Simulation summary

- B₄P₂AsSb [No. 115], -3% uniaxial strain along [001]: r2SCAN meta-GGA volume 13.4 Å³/atom
- Ti₃CN₂ [No. 139]: GGA-PBEsol elastic constant C33 580.9 GPa, elastic constant C44 191.5 GPa, Poisson's ratio (Hill average) 0.210, longitudinal speed of sound in a polycrystal 10.26 km/s, transverse speed of sound in a polycrystal 6.215 km/s, elastic Debye temperature 965.8 K
- ordered Mo₀.₇₅W₀.₂₅O₂ [No. 221]: SevenNet-l3i5 (machine-learned potential) volume 10.9 Å³/atom
- hexagonal Laves phase zirconium dialuminide: GGA-PBEsol (remark: doubtful) phonon-limited resistivity at 300 K 38.7 μΩ cm
- In₂Ge₂ScGaTe₆ [No. 5]: GGA-PBEsol density of states within about 0.4 eV of the Fermi level 0.333 states/eV per atom, highest zone-centre vibration of the computed cell 195.2 cm⁻¹
- Ir2RhPt [I-4m2]: r2SCAN meta-GGA volume 14.3 Å³/atom
- HfTaSi [No. 129]: SCAN density of states within about 0.2 eV of the Fermi level 0.387 states/eV per atom
- ZrTiCo6Al4 [I4/mmm]: r2SCAN meta-GGA density 6.618 g/cm³, mean distance to the nearest neighbour 2.514 Å, lattice constant a 4.143 Å, lattice constant c 17.56 Å, mean distance from Ti to its 8 nearest neighbours 2.598 Å, mean distance from Zr to its 8 nearest neighbours 2.598 Å